Computed values

4H-CSi [P63mc], substitutional manganese impurity at the silicon site, 1×10²⁰ defects per cm³ on Si k sites of the 4H polytype, -2 charge state, 5 unpaired electrons each, excluding scattering by free carriers by PBEsol (partly with r2SCAN force constants) + T-matrix and Boltzmann transport (remark: the same calculation in r2SCAN missed its lab check on dopants that give free carriers; the defect's scattering is probably a little low; leaves out scattering by the defect's spin or reorientation) -> mean defect-induced phonon scattering rate at 2 THz 0.25 ns⁻¹, mean defect-induced phonon scattering rate at 3 THz 1.8 ns⁻¹, mean defect-induced phonon scattering rate at 4 THz 12 ns⁻¹, mean defect-induced phonon scattering rate at 6 THz 240 ns⁻¹, mean defect-induced phonon scattering rate at 8 THz 99 ns⁻¹, mean defect-induced phonon scattering rate at 12 THz 100 ns⁻¹
gaseous SeOF4⁺, doublet, cation of: tetrafluorooxoselenium by ωB97X-D3(BJ) -> q_Hirshfeld(Se) 0.94 e, q_Hirshfeld(O) 0.09 e, least positive Hirshfeld partial charge among the fluorine atoms -0.03 e, maximum F partial atomic charge (Hirshfeld) 0.02 e, integrated spin density on the Se atom (Hirshfeld partitioning) 0.02, integrated spin density on the O atom (Hirshfeld partitioning) 0.91
the gas-phase dissociative ionization e⁻ + OsCl → Os + Cl⁺ + 2 e⁻ by CCSD(T)//ωB97X-D3(BJ) (remark: not checked against measurements; includes a large, rough spin-orbit shift) -> 0 K thermochemical threshold energy 16.28 eV
clean TiN (100) facet, tricarbonyl(cycloheptatriene)molybdenum adsorbed on a full inhibitor layer of butanal (bound by butanal → C4H7O* + ½ H2; 5.6 per nm²), less one molecule per cell,, simulation cell cross-section 1.78 nm² by transition-state theory on optB88-vdW//r2SCAN+rVV10 (remark: not checked against measurements; with estimated vibrations) -> kB T² d ln k_des/dT for molecular desorption at 250 °C 0.71 eV, log10 of the rate constant for non-dissociative desorption in s⁻¹ at 150 °C 9.5, log10 of the rate constant for non-dissociative desorption in s⁻¹ at 250 °C 11.1, log10 of the rate constant for non-dissociative desorption in s⁻¹ at 350 °C 12.2
cubic In2O3, iron interstitial, q = +3, 2S = 5, no scattering by free electrons or holes by PBEsol (partly with r2SCAN force constants) + T-matrix and Boltzmann transport (remark: the same calculation in r2SCAN missed its lab check on dopants that give free carriers; the defect's scattering is probably a little low; leaves out scattering by the defect's spin or reorientation; rough, as an atom is too loosely held to be harmonic) -> phonon thermal conductivity at 300 K and a defect density of 1 × 10¹⁷ cm⁻³ 12.7 W/m-K, lattice thermal conductivity at 300 K for a defect concentration of 1 × 10¹⁸ cm⁻³ 12.3 W/m-K, lattice thermal conductivity at 300 K for a defect concentration of 1 × 10¹⁹ cm⁻³ 10.4 W/m-K, κL at 300 K with 1 × 10²⁰ defects/cm³ 5.86 W/m-K
gas-phase dissociative electron attachment e⁻ + SnCl2(OMe2) → SnCl(OMe2)⁻ (as loosely held pieces) + Cl by B2GP-PLYP-D3(BJ)//ωB97X-D3(BJ) (remark: not checked against measurements) -> 0 K thermochemical threshold energy 3.15 eV
monoclinic HfO2 [P21/c], Al on Hf's site next to a vacancy of O, charge 0, spin 1/2, on the O site with 3 Hf at a mean 2.08 Å, about C1 symmetry, nucleus: O with 1 Al at 1.84 Å and 2 Hf at 2.04 to 2.14 Å, 4.02 Å from the atom with the most spin by r2SCAN on HSE06 geometries -> ¹⁷O CQ -1.30 MHz, atomic spin population (Voronoi partitioning) 0.026 electrons
the gas-phase reaction MoOF4 + cyclo[NHSiH2NHSiH2] → MoO(NHSiH2NHSiH2F)F3, second reactant: a molecular model of a silazane ring of two Si; surface modeled: silicon nitride by PW6B95-D3(BJ)//ωB97X-D3(BJ) (remark: not checked against measurements; a structure keeps a stray imaginary mode) -> enthalpy of activation at 298 K (singlet pathway, from separated reactants) -42.0 kJ mol⁻¹
gas-phase reaction TeH(NHMe) → TeH + NHMe by a collision-limit estimate on ωB97M-V//PBE0-D3(BJ) (remark: not checked against measurements; spin-orbit coupling is treated only roughly) -> log10 k∞ (s⁻¹), upper bound, 200 °C -2.6, log10 k∞ (s⁻¹), upper bound, 300 °C 0.9, log10 k∞ (s⁻¹), upper bound, 400 °C 3.3
fluorine-doped silicate glass (SiOF) with 7 at% F (Si36F8O68 supercell), reaction Si-F + H2O → Si-OH + HF of one molecule with one Si-F bond, search over bonds of this kind, lowest result by PBE0-D3(BJ) on r2SCAN+rVV10 geometries (remark: the same calculation in r2SCAN+rVV10 missed its lab check on reaction energies; the glass is a bond-switching model) -> E_products − E_reactants (free molecule and empty glass as reactants, byproduct removed to the gas phase) 0.22 eV
CuAu-I AlAs2Ga, substitutional silver impurity at the gallium site, atomically ordered alloy by DD-RSH-CAM -> shortest Ag–As bond length, q = -2 2.54 Å, displacement of Ag from the lattice site in charge state -2 0.03 Å
gallium-doped Hf0.75Zr0.25O2 in the polar Pca2_1 phase, Ga on 6.25% of cation sites with compensating V_O on 1.56% of O sites, zero external stress, one Hf23Zr7Ga2O63 SQS supercell, one domain, index 1 for the long axis and 3 for the polar axis, pointing along P relative to fluorite by HSE (remark: not checked against measurements) -> e33 -1.21 C m⁻², e31 -2.06 C m⁻², e32 -1.51 C m⁻², e15 -0.38 C m⁻², e24 0.70 C m⁻²
Sr–Sn pair (neutral atoms, isolated), positive sign corresponds to δ+ on Sn, lowest electronic state obtained by scalar-relativistic r2SCAN -> dipole moment at a separation of 2.2 Å -4.53 D, dipole moment at a separation of 2.4 Å -6.11 D, dipole moment at a separation of 2.6 Å -3.45 D, dipole moment at a separation of 2.8 Å -4.05 D
the gas-phase dissociation GaMe(NMe2)⁻ → GaMe + NMe2⁻ by ωB97M-V//ωB97X-D3(BJ) (remark: not checked against measurements) -> dissociation energy D_0 2.28 eV
reaction of RuO4 vapor with 4 equiv of H2 gas yielding solid ruthenium and 4 equiv of H2O gas by CCSD(T) with measured sublimation enthalpies -> ΔrH(298 K) -7.99 eV
C-type Dy2O3, substitutional boron impurity at the oxygen site by r2SCAN with HSE06 band edges (remark: the host's gap may be too narrow; 4f levels left out) -> transition level ε(−/0) measured from the VBM 4.41 eV, transition level ε(−/0) measured down from the CBM 1.04 eV